Simulation summary

Q: What does HSE give for AgHg₂AlS₄ (silver mercury aluminum sulfide) [#121]?
A: The theoretical bandgap energy is 1.61 eV.

Q: What does r2SCAN+rVV10 give for HgCd₂Te₃ (mercury cadmium telluride) [#36]?
A: The calculated density is 6.45 g/cc, the energy above the lowest-energy combination of other phases is 8 meV per atom and the cohesive energy is 2.21 eV per atom.

Task: estimate the G0W0 with spin-orbit coupling result for Lu₂ZrO₅ (lutetium zirconium oxide) [#63].
Answer: theoretical bandgap energy 6.10 eV

Q: What does r²SCAN give for the (12-32) surface of Mg3MoO6 [R-3] (remark: perhaps lowered by a distortion)?
A: The surface energy σ is 1.04 J/m².

Task: estimate the r2SCAN+rVV10 result for RbC₃O₃ [#12].
Answer: formation energy -1.04 eV per atom

Q: What does r2SCAN+U give for Li₂NiTiO₄ (lithium nickel titanium oxide) [#10]?
A: The theoretical smallest direct gap is 2.16 eV.

Q: What does r2SCAN+DMFT at 600 K with a fixed double counting give for the Sc-Fe-Co compound ScFeCo₂ [#166]?
A: The sensitivity of the electrical resistivity to a factor-of-ten decrease in the assumed scattering rate is 7 %, the thermoelectric power factor S²σ of the paramagnetic phase at 600 K from DMFT is 0.1 μW/(cm K²) and the κ_e(600 K) from paramagnetic DMFT is 13.4 W/m-K.

Task: estimate the r2SCAN+rVV10 result for AgHg₂AlTe₄ (silver mercury aluminum telluride) [#121].
Answer: theoretical bandgap energy 0.53 eV